With r2SCAN+U+rVV10, we obtain for PuCu3Cs2Cl12 [C2/m, #12] an absolute difference between majority- and minority-spin VBM energies of 0.09 eV and an opposite-spin CBM relative to the overall CBM of 0.51 eV.
Calculations on the 193Ir Mössbauer spectrum of MnIrCuGa [F-43m] with r²SCAN yield a ΔEQ(Ir) of -0.36 mm/s, an EFG Vzz (Ir) of -2.35 ×10²¹ V/m² and a quadrupole asymmetry parameter for iridium of 0.00.
Calculations on Al3PtY2 [P63/mmc, #194] with r²SCAN yield an EFG Vzz (Pt) of 3.31 ×10²¹ V/m² and a quadrupole asymmetry parameter for platinum of 0.00.
With DD-RSH-CAM, we obtain for a C substitutional on Sb (C(Sb)) in ordered Ca3SbAs0.5P0.5 [P21/c, #14] a trap level Et − Ev (+3/+2) of 0.31 eV, a trap depth Ec − Et (+3/+2) of 1.57 eV, a trap level Et − Ev (0/−1) of 1.15 eV and a trap depth Ec − Et (0/−1) of 0.73 eV.
With r2SCAN with HSE06 band edges, we obtain for a Sn substitutional on Bi (Sn(Bi)) in Aurivillius-phase W2Bi2O9 [Pbcn, #60] (at the defect's most favorable μ limit) a midgap formation energy of 0.63 eV.
Calculations on Ag(111) with a Mo2C(010) overlayer with r2SCAN+rVV10 yield a work per unit area to separate the interface into two free surfaces of 2.66 J/m2, a minimum atom–atom distance between film and substrate of 2.24 Å and a contact potential difference Φ(film) − Φ(substrate) of -0.36 eV.
With r²SCAN, we obtain for BaGeO3 [P212121] an average linear thermal expansion coefficient at 300 K of 13.4 ×10⁻⁶ K⁻¹, a mean coefficient of linear thermal expansion from 300 to 1000 K of 14.3 ×10⁻⁶ K⁻¹, a full-QHA average linear expansion coefficient α at 300 K of 14.4 ×10⁻⁶ K⁻¹, a Gruneisen constant at 300 K of 1.14, a thermal pressure slope αV·KT at 300 K of 2.2 MPa/K and a volumetric expansion from zero-point vibrations relative to the static lattice of 0.62 % of volume.
Calculations on Cd5OS4 [I-4m2, #119] with GW (G₀W₀@r2SCAN) yield a calculated bandgap of 2.0 eV.